First-principles data

1. GaAl2B2Sb5 (R3m): hybrid DFT (HSE06) theoretical smallest direct gap 0.248 eV